{"compound": "CH2CHCCH on the Al-terminated (10-11) surface of Ni2Al3", "method": "rev-vdW-DF2", "change in zero-point vibrational energy (ZPVE) upon adsorption [eV]": 0.02, "net charge of the adsorbed species by Bader analysis [e]": -2.99, "adsorption-induced work function shift Δφ for a surface area of 1.21 nm² per adsorbate [eV]": 0.01, "highest harmonic vibrational frequency of the adsorbate [1/cm]": 2990}